With r2SCAN and PBEsol+U, we obtain for orthorhombic MnCa2As2 [Cmc21, No. 36] a maximum longitudinal piezoelectric modulus e of 0.51 C/m², a longitudinal piezoelectric d constant maximised over direction of 11.8 pC/N, a highest piezoelectric d constant for shear deformation of 18.3 pC/N, a magnitude of the hydrostatic piezoelectric coefficient dh of 2.9 pC/N, a longitudinal g_max of 79.5 mV m/N and a maximum thickness-mode electromechanical coupling coefficient k_t² of 2.7 %.
With DFT (r2SCAN), we obtain for hexagonal TiSrSi3O9 [P-6c2, No. 188] a maximum longitudinal piezoelectric modulus e of 0.07 C/m², a longitudinal piezoelectric d constant maximised over direction of 0.6 pC/N, a highest piezoelectric d constant for shear deformation of 1.2 pC/N, a magnitude of the hydrostatic piezoelectric coefficient dh of 0.0 pC/N, a longitudinal g_max of 6.5 mV m/N and a maximum thickness-mode electromechanical coupling coefficient k_t² of 0.0 %.
Calculations on monoclinic Al2SrO4 [C2, No. 5] with DFT (r2SCAN) yield a maximum longitudinal piezoelectric modulus e of 0.94 C/m², a longitudinal piezoelectric d constant maximised over direction of 8.7 pC/N, a highest piezoelectric d constant for shear deformation of 15.3 pC/N, a magnitude of the hydrostatic piezoelectric coefficient dh of 4.5 pC/N, a longitudinal g_max of 121 mV m/N and a maximum thickness-mode electromechanical coupling coefficient k_t² of 9.1 %.
Calculations on cubic CoMnTiSi [F-43m, No. 216] with DFT (r2SCAN) yield a maximum longitudinal piezoelectric modulus e of 0.81 C/m², a longitudinal piezoelectric d constant maximised over direction of 2.7 pC/N, a highest piezoelectric d constant for shear deformation of 4.7 pC/N, a magnitude of the hydrostatic piezoelectric coefficient dh of 0.0 pC/N, a longitudinal g_max of 5.7 mV m/N and a maximum thickness-mode electromechanical coupling coefficient k_t² of 0.3 %.
Calculations on orthorhombic CdC2H3PO3·H2O [Pmn21, No. 31] with r2SCAN+rVV10 and r2SCAN yield a maximum longitudinal piezoelectric modulus e of 0.57 C/m², a magnitude of the hydrostatic piezoelectric coefficient dh of 13.9 pC/N, a longitudinal g_max of 318 mV m/N, a maximum thickness-mode electromechanical coupling coefficient k_t² of 9.0 %, a max. thickness-shear k² of 26.8 % and a largest effective transverse piezoelectric coefficient of a clamped film of 0.74 C/m².
With r2SCAN and HSE06, we obtain for Gd3CuSiS7 [P63] a maximum longitudinal piezoelectric modulus e of 1.22 C/m², a longitudinal piezoelectric d constant maximised over direction of 21.5 pC/N, a highest piezoelectric d constant for shear deformation of 24.9 pC/N, a magnitude of the hydrostatic piezoelectric coefficient dh of 3.3 pC/N, a longitudinal g_max of 117 mV m/N and a maximum thickness-mode electromechanical coupling coefficient k_t² of 8.9 %.
Calculations on trigonal RhFeSrO6 [P312, No. 149] with r2SCAN+U and HSE06 yield a maximum longitudinal piezoelectric modulus e of 0.21 C/m², a longitudinal piezoelectric d constant maximised over direction of 2.3 pC/N, a highest piezoelectric d constant for shear deformation of 4.9 pC/N, a magnitude of the hydrostatic piezoelectric coefficient dh of 0.0 pC/N, a longitudinal g_max of 12.6 mV m/N and a maximum thickness-mode electromechanical coupling coefficient k_t² of 0.1 %.
Calculations on rhombohedral NiFeZr2Sb2 [R3m, No. 160] with DFT (r2SCAN) yield a maximum longitudinal piezoelectric modulus e of 0.57 C/m², a longitudinal piezoelectric d constant maximised over direction of 3.9 pC/N, a highest piezoelectric d constant for shear deformation of 7.1 pC/N, a magnitude of the hydrostatic piezoelectric coefficient dh of 1.0 pC/N, a longitudinal g_max of 15.2 mV m/N and a maximum thickness-mode electromechanical coupling coefficient k_t² of 0.6 %.
With DFT (r2SCAN), we obtain for melilite-type Be2Dy2GeO7 a maximum longitudinal piezoelectric modulus e of 0.28 C/m², a longitudinal piezoelectric d constant maximised over direction of 1.6 pC/N, a highest piezoelectric d constant for shear deformation of 3.3 pC/N, a magnitude of the hydrostatic piezoelectric coefficient dh of 0.0 pC/N, a longitudinal g_max of 15.4 mV m/N and a maximum thickness-mode electromechanical coupling coefficient k_t² of 0.3 %.
Calculations on rhombohedral ordered ZnTe0.5Se0.5 [R3m, No. 160] with r2SCAN+rVV10 and r2SCAN yield a maximum longitudinal piezoelectric modulus e of 0.07 C/m², a longitudinal piezoelectric d constant maximised over direction of 0.8 pC/N, a highest piezoelectric d constant for shear deformation of 1.4 pC/N, a magnitude of the hydrostatic piezoelectric coefficient dh of 0.7 pC/N, a longitudinal g_max of 8.9 mV m/N and a maximum thickness-mode electromechanical coupling coefficient k_t² of 0.0 %.
With DFT (r2SCAN), we obtain for CuAlTeSe [I212121] a maximum longitudinal piezoelectric modulus e of 0.01 C/m², a longitudinal piezoelectric d constant maximised over direction of 0.1 pC/N, a highest piezoelectric d constant for shear deformation of 0.6 pC/N, a magnitude of the hydrostatic piezoelectric coefficient dh of 0.0 pC/N, a longitudinal g_max of 1.4 mV m/N and a maximum thickness-mode electromechanical coupling coefficient k_t² of 0.0 %.
With DFT (r2SCAN), we obtain for orthorhombic GaInSr2S5 [Cmc21, No. 36] a maximum longitudinal piezoelectric modulus e of 0.29 C/m², a magnitude of the hydrostatic piezoelectric coefficient dh of 7.7 pC/N, a maximum thickness-mode electromechanical coupling coefficient k_t² of 0.7 %, a largest effective transverse piezoelectric coefficient of a clamped film of 0.54 C/m² and a max. energy harvesting FoM of 2.3 GPa.
With DFT (r2SCAN), we obtain for MgIn2TiO6 [R3] a maximum longitudinal piezoelectric modulus e of 1.80 C/m², a longitudinal piezoelectric d constant maximised over direction of 8.4 pC/N, a highest piezoelectric d constant for shear deformation of 14.7 pC/N, a magnitude of the hydrostatic piezoelectric coefficient dh of 7.9 pC/N, a longitudinal g_max of 50.2 mV m/N and a maximum thickness-mode electromechanical coupling coefficient k_t² of 8.2 %.
Calculations on orthorhombic MgCaBaSbP [Cmc21, No. 36] with r2SCAN+rVV10 and r2SCAN yield a maximum longitudinal piezoelectric modulus e of 0.61 C/m², a longitudinal piezoelectric d constant maximised over direction of 15.9 pC/N, a highest piezoelectric d constant for shear deformation of 34.5 pC/N, a magnitude of the hydrostatic piezoelectric coefficient dh of 4.4 pC/N, a longitudinal g_max of 103 mV m/N and a maximum thickness-mode electromechanical coupling coefficient k_t² of 4.2 %.
With DFT (r2SCAN), we obtain for LiHgPO4 [P-421m] a maximum longitudinal piezoelectric modulus e of 0.19 C/m², a longitudinal piezoelectric d constant maximised over direction of 2.9 pC/N, a highest piezoelectric d constant for shear deformation of 6.6 pC/N, a magnitude of the hydrostatic piezoelectric coefficient dh of 0.0 pC/N, a longitudinal g_max of 40.1 mV m/N and a maximum thickness-mode electromechanical coupling coefficient k_t² of 0.3 %.
Calculations on cubic BeCd3S4 [P-43m, No. 215] with DFT (r2SCAN) yield a maximum longitudinal piezoelectric modulus e of 0.25 C/m², a longitudinal piezoelectric d constant maximised over direction of 3.8 pC/N, a highest piezoelectric d constant for shear deformation of 6.6 pC/N, a magnitude of the hydrostatic piezoelectric coefficient dh of 0.0 pC/N, a longitudinal g_max of 47.0 mV m/N and a maximum thickness-mode electromechanical coupling coefficient k_t² of 0.7 %.
Calculations on hexagonal SnCuY3S7 [P63, No. 173] with DFT (r2SCAN) yield a maximum longitudinal piezoelectric modulus e of 0.86 C/m², a longitudinal piezoelectric d constant maximised over direction of 17.9 pC/N, a highest piezoelectric d constant for shear deformation of 19.5 pC/N, a magnitude of the hydrostatic piezoelectric coefficient dh of 6.1 pC/N, a longitudinal g_max of 122 mV m/N and a maximum thickness-mode electromechanical coupling coefficient k_t² of 6.7 %.
With r2SCAN+rVV10 and r2SCAN, we obtain for orthorhombic Rb2Se3 [Cmc21, No. 36] a maximum longitudinal piezoelectric modulus e of 0.25 C/m², a longitudinal piezoelectric d constant maximised over direction of 8.9 pC/N, a highest piezoelectric d constant for shear deformation of 13.9 pC/N, a magnitude of the hydrostatic piezoelectric coefficient dh of 7.9 pC/N, a longitudinal g_max of 109 mV m/N and a maximum thickness-mode electromechanical coupling coefficient k_t² of 2.5 %.
Calculations on kesterite ZnAg2SiSe4 with DFT (r2SCAN) yield a maximum longitudinal piezoelectric modulus e of 0.28 C/m², a magnitude of the hydrostatic piezoelectric coefficient dh of 0.0 pC/N, a longitudinal g_max of 87.1 mV m/N, a maximum thickness-mode electromechanical coupling coefficient k_t² of 1.0 %, a largest effective transverse piezoelectric coefficient of a clamped film of 0.39 C/m² and a max. energy harvesting FoM of 1.7 GPa.
Calculations on chalcopyrite GaCuS2 [I-42d, No. 122] with DFT (r2SCAN) yield a maximum longitudinal piezoelectric modulus e of 0.09 C/m², a longitudinal piezoelectric d constant maximised over direction of 0.9 pC/N, a highest piezoelectric d constant for shear deformation of 1.6 pC/N, a magnitude of the hydrostatic piezoelectric coefficient dh of 0.0 pC/N, a longitudinal g_max of 10.0 mV m/N and a maximum thickness-mode electromechanical coupling coefficient k_t² of 0.1 %.
Calculations on tetragonal In2ZnSe4 [P-42m, No. 111] with r2SCAN+rVV10 and r2SCAN yield a maximum longitudinal piezoelectric modulus e of 0.28 C/m², a longitudinal piezoelectric d constant maximised over direction of 4.4 pC/N, a highest piezoelectric d constant for shear deformation of 7.9 pC/N, a magnitude of the hydrostatic piezoelectric coefficient dh of 0.0 pC/N, a longitudinal g_max of 46.7 mV m/N and a maximum thickness-mode electromechanical coupling coefficient k_t² of 1.0 %.
Calculations on BiCr3(BO3)4 [R32] with r2SCAN+U and HSE06 yield a maximum longitudinal piezoelectric modulus e of 0.24 C/m², a longitudinal piezoelectric d constant maximised over direction of 2.0 pC/N, a highest piezoelectric d constant for shear deformation of 5.7 pC/N, a magnitude of the hydrostatic piezoelectric coefficient dh of 0.0 pC/N, a longitudinal g_max of 20.2 mV m/N and a maximum thickness-mode electromechanical coupling coefficient k_t² of 0.1 %.
With DFT (r2SCAN), we obtain for trigonal ordered Mg0.5Hg0.5S [P3m1, No. 156] a maximum longitudinal piezoelectric modulus e of 0.51 C/m², a longitudinal piezoelectric d constant maximised over direction of 10.7 pC/N, a highest piezoelectric d constant for shear deformation of 20.6 pC/N, a magnitude of the hydrostatic piezoelectric coefficient dh of 0.5 pC/N, a longitudinal g_max of 105 mV m/N and a maximum thickness-mode electromechanical coupling coefficient k_t² of 3.0 %.
Calculations on SrCa2(TeO3)3 [P21] with DFT (r2SCAN) yield a maximum longitudinal piezoelectric modulus e of 0.18 C/m², a longitudinal piezoelectric d constant maximised over direction of 4.9 pC/N, a highest piezoelectric d constant for shear deformation of 9.7 pC/N, a magnitude of the hydrostatic piezoelectric coefficient dh of 3.3 pC/N, a longitudinal g_max of 61.8 mV m/N and a maximum thickness-mode electromechanical coupling coefficient k_t² of 0.7 %.